formula; symmetry; system; theory; remark; result
GeP2; Pa-3; at 8 GPa; HSE06; -; volume 16.2 Å³/atom
orthorhombic Be4Te3Se; No. 38; (010) plane strained biaxially by +2%; AM05; without LO-TO splitting; highest zone-center phonon frequency 512 cm-1
tetragonal TaPt3Zn2; No. 123; -; r²SCAN-L; -; density of states within about 0.2 eV of the Fermi level 0.376 states/eV per atom
orthorhombic K2GeClBr3; No. 71; -; BEEF-vdW; -; lowest optical phonon at the zone centre (negative if imaginary) -113.3 cm⁻¹
orthorhombic Ti6Nb3NiPd2; No. 65; -; r²SCAN; -; longest distance from Ni to its first shell of neighbours 2.719 Å
orthorhombic In4GaP3As2; No. 44; -; r²SCAN; -; volume 25.6 Å³/atom
tetragonal LiHg2AlSe4; No. 82; -; AM05; -; mean electron effective mass 0.14 m_e
Ba2Y2LiAg3; I4mm; -; MACE-MPA-0 (machine-learned potential); -; volume 29.6 Å³/atom
tetragonal NiCu2Pt; No. 123; -; PBEsol; -; bulk modulus 212 GPa
orthorhombic Rb4AuBr3; No. 65; constrained to the Cs4AuBr3 lattice; r²SCAN; -; lowest optical phonon at the zone centre (negative if imaginary) 28.70 cm⁻¹
rhombohedral NaRhS2; No. 166; -; PET-MAD-S 1.6 (machine-learned potential); -; bulk modulus 72 GPa
trigonal Pd3PtS8; No. 164; -; rVV10; -; volume 18.5 Å³/atom
tetragonal Ti3Co2Cu; No. 123; (001) plane strained biaxially by -1.5%; r²SCAN; -; lowest optical phonon at the zone centre (negative if imaginary) 113.0 cm⁻¹
trigonal RbK5P2; No. 156; (0001) plane strained biaxially by -0.75%; LDA; -; "energy relative to the unstrained cell 0.584 meV/atom; mean in-plane stress, positive in tension -0.353 GPa"
tetragonal MgIn2GeN4; No. 121; -; PBEsol; -; calculated band gap 0.85 eV
tetragonal Mg4TiAg; No. 123; constrained to the Mg4ScAg lattice; AM05+SOC; -; density of states within about 0.2 eV of the Fermi level 0.705 states/eV per atom